DFT results

Compound, Symmetry, System, Theory, Remark, Result
silicon, -, "B-Pt pair (B_Si–Pt_Si), net magnetization 1 μB (q = 0), 0 μB (q = -1)", DD-r2SCAN, such values missed their lab check, "Eem^vert (e⁻ capture, initial q = 0) 0.33 eV; vertical optical ionization energy, electron to the conduction band, initial charge state -1 0.51 eV; Eem for hole capture at q = -1 (vertical, if radiative) 0.64 eV; vertical photoionisation energy for hole release from charge state 0 0.82 eV"
ordered Hf₀.₅Zr₀.₅O₂, Pc, "Al-H pair (Al_Zr–Hᵢ), net magnetization 1 μB (q = +1), 0 μB (q = 0)", r2SCAN meta-GGA, the same atoms are lower as another defect; one charge would lose its carrier to a band; such energies were too low in their lab check, "Eem^vert (e⁻ capture, initial q = +1) 3.19 eV"